DFT results

With PBEsol, we obtain for a (110) film of Fe2CuAl3 (about 8 Å thick, with Au for the outermost Cu) a magnetic moment per atom of 0.33 μB per atom. With r2SCAN, we obtain for the (110) PtNi8 surface [I4/mmm] (10.6 Å slab) a magnetic moment per atom of 0.73 μB per atom. With r2SCAN, we obtain for MnSc2FeO6 [R-3] (remark: not the ground state) a magnetic moment per atom of 0.70 μB per atom. Calculations on the (10-10) surface of MoCo5 [P-62m] (3.8 Å film) with LDA yield a magnetic moment per atom of 1.04 μB per atom. Calculations on MnFe2Co3 [P4/mmm] with r2SCAN yield a magnetic moment per atom of 2.33 μB per atom. Calculations on a (0001) film of Mn2Ga2Sn (about 15 Å thick (on the ordered crystal's own axes), with Pb for the outermost Ga) with vdW-DF2 yield a magnetic moment per atom of 0.90 μB per atom. Calculations on Ta2Mn3Si [P6_3/mmc] with PBEsol yield a magnetic moment per atom of 0.46 μB per atom. With HSE06, we obtain for the (11-20) CoNi3 surface [P-6m2] (7.4 Å slab) (remark: doubtful: the cells may be in different spin or electronic states, so their differences needn't come from the stated change) a magnetic moment per atom of 1.11 μB per atom. Calculations on LaCrCl3F3 [Fmm2] with r2SCAN yield a magnetic moment per atom of 0.38 μB per atom. With r2SCAN, we obtain for the (10-11) surface of FeRh4Si2 [R-3m] (6.9 Å film) a magnetic moment per atom of 0.66 μB per atom. With PBEsol, we obtain for the (110) surface of CoPt5 [P4/mmm] (7.7 Å film) a magnetic moment per atom of 0.49 μB per atom. Calculations on CoPtAl2 [P21] with r2SCAN yield a magnetic moment per atom of 0.27 μB per atom. With rVV10, we obtain for a 2D sheet of DySI [Pmmn] (1L) (remark: not the ground state) a magnetic moment per atom of 1.67 μB per atom. Calculations on a (001) thin film of CoNi2 (~12 Å thick ({111} of the parent cubic lattice)) with PBEsol yield a magnetic moment per atom of 1.00 μB per atom. With HSE06, we obtain for a (100) film of FePt8 (about 8 Å thick ({110} on the underlying cubic axes)) a magnetic moment per atom of 0.79 μB per atom. With HSE06, we obtain for Mn2Ni4Au2N [I4/mmm] (remark: not the ground state) a magnetic moment per atom of 1.25 μB per atom. With SCAN, we obtain for H4MnO2Cl2 [C2/m] (remark: not the ground state) a magnetic moment per atom of 0.56 μB per atom. With optB88-vdW, we obtain for Mn2Co4Au2N [I4/mmm] a magnetic moment per atom of 1.15 μB per atom. Calculations on CmO2 [Fm-3m] with PBEsol+SOC yield a magnetic moment per atom of 1.87 μB per atom. Calculations on a (10-10) thin film of Hf6CuTe2 (around 13 Å in thickness, indices relative to the ordered structure's axes, outermost Hf exchanged for Zr) with HISS yield a magnetic moment per atom of 0.23 μB per atom. With PBEsol, we obtain for HfTiMo2W2O18 [I4mm] (remark: doubtful: two programs disagree under PBEsol) a magnetic moment per atom of 0.15 μB per atom. Calculations on gamma-nickel orthosilicate with r2SCAN yield a magnetic moment per atom of 0.57 μB per atom. With PBEsol, we obtain for the (001) surface of V2TiO5 [Cmcm] (9.7 Å film) a magnetic moment per atom of 0.50 μB per atom. Calculations on BaMnF6 [R-3m] with LDA yield a magnetic moment per atom of 0.38 μB per atom. With HSE06, we obtain for the (110) K2NaCrH6 surface [Fm-3m] (8.5 Å slab) a magnetic moment per atom of 0.30 μB per atom. Calculations on the (10-10) surface of WCo5 [P-62m] (7.5 Å film) with HSE06 (remark: doubtful: the cells may be in different spin or electronic states, so their differences needn't come from the stated change) yield a magnetic moment per atom of 1.43 μB per atom. Calculations on a (11-20) thin film of PdNi (thickness t ≈ 8 Å) with HSE03 yield a magnetic moment per atom of 0.60 μB per atom. With PBEsol, we obtain for a (101) thin film of Sc5Cu4Al (approximately 13 Å thick, {510} in cubic notation, with silver replacing the outermost copper) a magnetic moment per atom of 0.01 μB per atom. Calculations on VPt3S2Se6 [Pm] with r2SCAN+D3(BJ) yield a magnetic moment per atom of 0.12 μB per atom. Calculations on the (100) CeIr2Sn2 surface [P4/nmm] (8.8 Å slab) with LDA yield a magnetic moment per atom of 0.01 μB per atom. With r2SCAN, we obtain for the (11-20) surface of MgLa2MnO6 [R-3] (8.2 Å film) a magnetic moment per atom of 0.30 μB per atom. Calculations on TiRuTaVO8 [Imm2] with LDA yield a magnetic moment per atom of 0.01 μB per atom.